Simulation summary

When PbSnSTe (Pmm2, orthorhombic) (+3% isotropic strain within the (001) plane) is calculated with PBE, the E_strain is 12.55 meV atom⁻¹ and the ⟨σ∥⟩ (tension positive) is 2.030 GPa.
When ε-InSe (-3% isotropic strain within the (0001) plane) is calculated with PBE+D3(BJ), the out-of-plane strain ε⊥ for the (0001) orientation is 2.155 %.
Experiment gives unstrained HfO2 (phase not stated) a band gap of 5.8 eV (approximate). We ran GW (G0W0@PBE) on HfO2 (P42/nmc) (-1% uniaxial strain along [001]) and found that its theoretical energy band gap is 6.20 eV.
When ordered Ge₀.₂₅Si₀.₇₅ (Pmma, orthorhombic) is calculated with PBE, the mean atomic volume is 21.2 Å^3/atom.
When PbSiGe₂ (P4̄m2, tetragonal) is calculated with MACE-MPA-0 (machine-learned potential), the bulk modulus B0 is 42 GPa.
We ran LDA on NbZr₂SiO₈ (I4̄, tetragonal) (remark: doubtful: it includes the strain energy of another functional's geometry) and found that its formation enthalpy is -3.49 eV per atom.
When HfTe₂ (P3̄m1, trigonal) (-2% isotropic strain within the (0001) plane) is calculated with PBE+rVV10L, the mean atomic volume is 29.2 Å^3/atom.
We ran PET-OMat-S (machine-learned potential) on IrMn (C2/m, monoclinic) (+1.5% isotropic strain within the (001) plane) and found that its E_strain is 4.608 meV atom⁻¹ and its ⟨σ∥⟩ (tension positive) is 2.990 GPa.